Measurements on MgTiO3 (R-3) find a band gap of 3.7 eV (298 K).
Q: What does DD-RSH-CAM give for orthorhombic perovskite magnesium metatitanate [Pnma]?
A: The calculated E$_{g}$ is 5.05 eV.

Task: estimate the DD-RSH-CAM result for Cd substituting for Hg in MgHgZnTe3 [Cm] (1 in 6).
Answer: calculated largest gap near E$_{F}$ 1.972 eV and calculated energy of the lowest unoccupied state relative to the highest occupied state 1.972 eV

Task: estimate the PBEsol result for gallium on the silicon site ($\mathrm{Ga_{Si}}$) (next to 4 C) in Sn$_{2}$Si$_{3}$C$_{2}$Ge$_{3}$ [I$\bar{4}$m2] (1 in every 15 substituted).
Answer: density of states within about 0.4 eV of the Fermi energy 0.119 states/eV per atom

Task: estimate the r²SCAN result for the rubidium silver carbide RbAgC$_{2}$ [P4/mmm].
Answer: B$_{0}$ 29 GPa

Task: estimate the r²SCAN+SOC result for Al$_{7}$Ga$_{7}$O$_{12}$F$_{2}$ [P$\bar{1}$] (small pair separation) (remark: doubtful: it includes the strain energy of another functional's geometry).
Answer: energy change ΔE on forming the pair from isolated defects -0.125 eV

Task: estimate the r²SCAN result for Ga substituting for Zn (site 1 of 2) in MgHgZn2Te4 [I-4] (1 in 8) (remark: doubtful).
Answer: substitution energy E$_{sub}$ 0.98 eV

Q: What does LDA give for neutral aluminum on the magnesium site ($\mathrm{Al_{Mg}}$) (site 3 of 3) in Mg$_{5}$In$_{6}$Al intermetallic [Immm] (simulation box of 36 atoms)?
A: The density of states within about 0.4 eV of the Fermi energy is 0.400 states/eV per atom.

Task: estimate the r²SCAN+D3(BJ) result for a nanosheet of ZrSSe [P2/m] (number of layers: 2).
Answer: electron affinity 5.35 eV

Q: What does mBEEF give for a neutral O interstitial in Al8As7Sb [Cm] (48-atom cell, from the pure elements) (remark: doubtful: it includes the strain energy of another functional's geometry)?
A: The ΔE$_{f}$ is -1.76 eV.

Q: What does r²SCAN+SOC give for the (010) surface of LaGa3 [C2/m] (10.6 Å film)?
A: The density of states within about 0.2 eV of the Fermi energy is 0.375 states/eV per atom.

Q: What does BEEF-vdW give for Fe6PtPdNi2 [P4mm]?
A: The density of states within about 0.2 eV of the Fermi energy is 0.810 states/eV per atom, the spin polarization ratio near the Fermi energy is -61.95 % and the maximum local spin moment is 2.869 μ_B.

Q: What does AM05 give for the (110) surface of chalcopyrite ZnSnN2 [I-42d] (8.4 Å film)?
A: The electron affinity is 4.62 eV.

Task: estimate the OFR2 result for CoUPbBaO$_{6}$ [F$\bar{4}$3m].
Answer: maximum local spin moment 1.014 μ_B

Task: estimate the HSE06 result for the magnesium zinc oxide Mg$_{3}$ZnO$_{4}$ [P$\bar{4}$3m].
Answer: calculated largest gap near E$_{F}$ 4.454 eV and calculated energy of the lowest unoccupied state relative to the highest occupied state 4.454 eV

Task: estimate the r²SCAN result for cadmium on the indium site ($\mathrm{Cd_{In}}$) (4-fold site) in Au$_{2}$CuIn$_{2}$Sn intermetallic [P$\bar{4}$m2] (1 in every 8 substituted).
Answer: lattice constant a 4.560 angstrom, cell length c 6.351 angstrom, average distance from the dopant site to its 4 nearest neighbors 2.750 angstrom and volume change per atom -0.076 %

Task: estimate the vdW-DF-C09 result for a (010) surface slab of SrCaGa$_{2}$ intermetallic (approximately 8 Å thick, indexed in the unit cell of the ordered structure).
Answer: density of states within about 0.2 eV of the Fermi energy 0.621 states/eV per atom

Task: estimate the MACE-MPA-0 (machine-learned potential) result for VSnS2Se2 [Pm] (remark: doubtful: it includes the strain energy of another functional's geometry).
Answer: formation energy from the elements -0.50 eV atom⁻¹

Task: estimate the HSE06 result for the (110) surface of BaAg2SiSe2Te2 [Fmm2] (7.3 Å film).
Answer: average nearest-neighbor distance 2.572 angstrom, film thickness (nucleus to nucleus) 7.050 angstrom and minimum interatomic distance 2.266 angstrom

Task: estimate the PBEsol result for a neutral palladium vacancy ($\mathrm{V_{Pd}}$) in Ni$_{2}$PdGe$_{2}$Si [P4mm] (24 atoms per supercell, pure elements as reference).
Answer: ΔE$_{f}$ 1.40 eV

Task: estimate the MACE-MPA-0 (machine-learned potential) result for iron on the cobalt site ($\mathrm{Fe_{Co}}$) in C15 Co$_{2}$Hf [Fd$\bar{3}$m] (1 in every 16 substituted).
Answer: substitution energy E$_{sub}$ -0.01 eV

Task: estimate the PBEsol result for the calcium manganese tantalum oxide Ca$_{2}$MnTaO$_{6}$ [P2$_{1}$/m].
Answer: formation energy from the elements -2.80 eV atom⁻¹

Q: What does PBEsol give for a (100) slab of copper indium aluminum telluride Cu$_{2}$InAlTe$_{4}$ [I$\bar{4}$] (12.2 Å thick)?
A: The electron affinity is 3.81 eV.

Q: What does r²SCAN+D3(BJ)-ATM give for a neutral gallium vacancy ($\mathrm{V_{Ga}}$) in Mg$_{3}$Pt$_{2}$PdGa$_{3}$ intermetallic [P31m] (simulation box of 27 atoms)?
A: The density of states within about 0.4 eV of the Fermi energy is 0.318 states/eV per atom.

In experiments on bulk Sr2FeMoO6 (tetragonal double perovskite, I4/m), the band gap is 0 eV (metallic, no gap).
Q: What does r²SCAN give for the (100) surface of Sr2FeMoO6 [I4/m] (5.5 Å film)?
A: The calculated E$_{g}$ is 0.17 eV.